Calculations on a (1 0 0) slab of Rb2Mo3O10 (rubidium trimolybdate) [C2/c] with r2SCAN meta-GGA yield a specific surface energy of 0.20 J/m2.
With r2SCAN meta-GGA, we obtain for a (0 1 0) slab of Ga9 Pt2 Y3 [Immm] a specific surface energy of 1.18 J/m2.
With r2SCAN+rVV10, we obtain for a (1 0 0) slab of C4H4N2S2 [P2_1/c] a specific surface energy of 0.20 J/m2.
Calculations on a (1 1 2) slab of Hg8 In3 K3 [Immm] with r2SCAN+rVV10 yield a specific surface energy of 0.49 J/m2.
Calculations on the (201) surface of ScHf5N5 [C2/m] with r2SCAN meta-GGA yield a specific surface energy of 2.11 J/m2.
Calculations on the (001) surface of Ba3Al2Sn2 [Immm] with r2SCAN meta-GGA yield a specific surface energy of 0.31 J/m2.
With r2SCAN meta-GGA, we obtain for a (01-12) slab of 1:2 ordered perovskite barium nickel niobate (remark: may be polar) a specific surface energy of 1.40 J/m2.
Calculations on a (12-32) slab of B24 Rh1 Ti11 [R-3m] with r2SCAN meta-GGA yield a specific surface energy of 3.11 J/m2.
Calculations on a (1 0 -2) slab of In6 Te7 [P2_1/m] with r2SCAN+rVV10 yield a specific surface energy of 0.33 J/m2.
Calculations on a (2 3 0) slab of Hg4 S3 Te1 [Pmn2_1] with r2SCAN+rVV10 yield a specific surface energy of 0.26 J/m2.
With r2SCAN meta-GGA, we obtain for a (1 0 0) slab of Mo4 Si3 Ta1 [I4/mcm] a specific surface energy of 2.47 J/m2.
With r2SCAN+rVV10, we obtain for a (1 1 2) slab of Au2 Bi2 Cs1 [C2/m] a specific surface energy of 0.47 J/m2.
Calculations on a (0 6 1) slab of Hf1 N1 Zr2 [Cmc2_1] with r2SCAN+rVV10 yield a specific surface energy of 2.17 J/m2.
With r2SCAN meta-GGA, we obtain for the (10-1) surface of Bi7Ta3O18 [P1] a specific surface energy of 0.66 J/m2.
Calculations on a (11-20) slab of Ag5 Ga1 [P-62m] with r2SCAN+rVV10 yield a specific surface energy of 1.14 J/m2.
Calculations on the (010) surface of Ti4V3Mn5 [Amm2] with r2SCAN meta-GGA yield a specific surface energy of 2.39 J/m2.
Calculations on a (1 1 0) slab of Cu1 O32 Zr15 [P1] with r2SCAN meta-GGA yield a specific surface energy of 1.34 J/m2.
Calculations on a (1 0 1) slab of Ba1 Cu1 La1 S3 [Pnma] with r2SCAN+rVV10 yield a specific surface energy of 0.72 J/m2.
With r2SCAN+rVV10, we obtain for a (1 1 0) slab of half-Heusler ZrPdSn a specific surface energy of 2.06 J/m2.
With r2SCAN meta-GGA, we obtain for a (2-1-12) slab of Fe1 Ge3 Mn4 [P-31m] a specific surface energy of 1.27 J/m2.
Calculations on the (012) surface of MgSiAsP [I212121] with r2SCAN+rVV10 yield a specific surface energy of 0.95 J/m2.
With r2SCAN+rVV10, we obtain for a (12-32) slab of Ba4 Co1 O6 [R-3c] (spin polarization neglected) a specific surface energy of 0.81 J/m2.
With r2SCAN+rVV10, we obtain for a (3 1 1) slab of CdV2O6 (cadmium metavanadate) [Pbcn] a specific surface energy of 0.91 J/m2.
With r2SCAN meta-GGA, we obtain for a (1 0 0) slab of Fe5 Ge1 Ni6 [P4/mmm] a specific surface energy of 2.30 J/m2.